Simulation summary

perovskite-type SrTiO3 in which lanthanum replaces 1 of the strontium atoms and aluminum replaces 1 of the titanium atoms in 4 formula units (lowest-energy configuration found, zero stress, space group P1, pseudocubic axes a ≤ b ≤ c, single-domain response at 0 K and constant strain) was studied in PBEsol (remark: the same calculation in r2SCAN+rVV10 missed its lab check; functionals disagree on whether it's polar; seems to include a switch that may be irreversible; the cell is polar, so this may be a frozen ferroelectric's response; omits the quantum motion that keeps real SrTiO3 non-polar), where its effective dielectric constant along the b axis over a ±1 MV/cm field range equals 154, its induced polarization along b at 1 MV/cm (stiffer sense) equals 8.37 μC/cm², its stored energy density at 1 MV/cm along the b axis for the stiffer field polarity equals 3.48 J/cm³, its P(1 MV/cm) − P(0) along the softer sense of b equals 18.73 μC/cm² and its ESD at 1 MV/cm along b (softer bias polarity) equals 4.78 J/cm³.
a superlattice of alternating rutile TiO2 and GeO2 layers in the (100) orientation (1 and 1 cation planes in turn, stress-free, space group Cmmm, the ideal rutile cell's axes, single domain at 0 K and fixed strain) was studied in PBEsol (remark: the same calculation in r2SCAN+rVV10 missed its lab check; undoped rutile TiO2 comes out much too soft), where its relative permittivity perpendicular to the layers, evaluated between ±1 MV/cm equals 32.4, its field-induced out-of-plane polarization at 1 MV/cm equals 2.78 μC/cm² and its stored energy density ∫E dP from 0 to 1 MV/cm normal to the layers equals 1.39 J/cm³.
Within PBEsol, Zr-substituted perovskite SrTiO3 (1 Zr on Ti sites per 4 formula units) ((111) film clamped to the lattice of SrRuO3, space group P1, pseudocubic axes a ≤ b ≤ c, single domain at 0 K and fixed strain) (remark: the same calculation in r2SCAN+rVV10 missed its lab check; for one orientation of the dopants; seems to include a switch that may be irreversible; the cell is polar, so this may be a frozen ferroelectric's response; omits the quantum motion that keeps real SrTiO3 non-polar) is found to have an out-of-plane ε_r between E = −1 and +1 MV/cm of 165, an out-of-plane induced polarization at 1 MV/cm (stiffer sense) of 8.08 μC/cm² and an out-of-plane W_st at 1 MV/cm (stiffer field polarity) of 3.72 J/cm³.
Within r2SCAN+rVV10 with PBEsol's Born charges and ε∞, Ba-substituted perovskite SrTiO3 (3 Ba on Sr sites per 4 formula units) (lowest arrangement found, (110) film at -2% biaxial strain, space group Pmm2, pseudocubic axes a ≤ b, single domain at 0 K and fixed strain) (remark: this method missed its lab check; for one orientation of the dopants; the cell is polar, so this may be a frozen ferroelectric's response; omits the quantum motion that keeps real SrTiO3 non-polar) is found to have an out-of-plane ε_r between E = −1 and +1 MV/cm of 48.6, an out-of-plane induced polarization at 1 MV/cm (stiffer sense) of 3.65 μC/cm² and an out-of-plane W_st at 1 MV/cm (stiffer field polarity) of 1.74 J/cm³.